Computed values

transition-state theory on ωB97M-V//r²SCAN+rVV10 run on methylated amorphous SiO₂ with 2.8 Si-CH₃/nm² and 1.4 OH/nm² (model of SiOCH), tricarbonyl(trimethylenemethane)ruthenium adsorbed, 1.45 nm² slab cell, gas phase at 10 Pa (remark: not checked against measurements; one patch of a glass that a learned potential made; the slab may have a lower form) finished: lg θeq for molecular adsorption at 250 °C, with no reactions considered = -8.2